First-principles data

TiTa2Ru (I4/mmm) / HSE06 / electronic density of states near the Fermi level (within about 0.2 eV): 0.489 states/eV per atom
TaMoRh6 (P-6m2) / PBEsol / electronic density of states near the Fermi level (within about 0.2 eV): 0.704 states/eV per atom / VRH shear modulus G: 155.1 GPa / VRH Young's modulus: 396.7 GPa / c11: 516.3 GPa / c12: 187.9 GPa / c13: 180.4 GPa
Sc2PBi (P63/mmc) / LDA (remark: doubtful: it relaxed to a cell whose proportions differ from the given one's by over 8%) / electronic density of states near the Fermi level (within about 0.2 eV): 0.670 states/eV per atom
Ta2Nb2CN3 (Amm2) / optB88-vdW / electronic density of states near the Fermi level (within about 0.2 eV): 0.414 states/eV per atom
In3B2NP4 (R3m) / vdW-DF3-opt1 / electronic density of states near the Fermi level (within about 0.2 eV): 0.091 states/eV per atom
Mg2Sc2Au2AgZn (P-4m2) / HSE06 / electronic density of states near the Fermi level (within about 0.2 eV): 0.462 states/eV per atom
YMoB4 (P6/mmm) / r2SCAN / electronic density of states near the Fermi level (within about 0.2 eV): 0.274 states/eV per atom / Drude plasma energy ħω_p averaged over directions: 5.610 eV / Drude plasma frequency for light polarized in the basal plane: 6.043 eV / ħω_p,c: 4.625 eV / mean ρ0 × λ over crystal directions: 10.78 10⁻¹⁶ Ω m² / resistivity–mean free path product in the basal plane: 9.495 10⁻¹⁶ Ω m²
Mg6InSn (P4/mmm) / rMS-RPBEl / electronic density of states near the Fermi level (within about 0.2 eV): 0.440 states/eV per atom